Computed values

| crystal | symmetry | theory | result |
|---|---|---|---|
| C18H13NO | C2/c | r2SCAN+rVV10 | mean Bader charge (C) 0.10 e; mean Bader charge (H) 0.06 e; mean Bader charge (O) -1.19 e; mean Bader charge (N) -1.34 e |
| Bi₁₂GeO₂₀ | No. 197 | DFT (r2SCAN) | mean Bader charge (Bi) 1.89 e; mean Bader charge (Ge) 2.38 e; mean Bader charge (O) -1.25 e |
| La4SiSeS2 | P2/m | r2SCAN+rVV10 | mean Bader charge (La) 1.59 e; mean Bader charge (Si) -1.90 e; mean Bader charge (Se) -1.44 e; mean Bader charge (S) -1.50 e |
| Mg₃Ba | No. 225 | DFT (r2SCAN) | mean Bader charge (Ba) 0.76 e; mean Bader charge (Mg) -0.25 e |